Simulation summary

HfO9Sr3Zr2 [#123] by SevenNet-l3i5 (machine-learned potential) => lowest optical phonon frequency at Γ (imaginary shown as negative) -71.67 cm-1
MoSe2, sheet, strained +1% along both in-plane axes by r²SCAN => lowest optical phonon frequency at Γ (imaginary shown as negative) 165.6 cm-1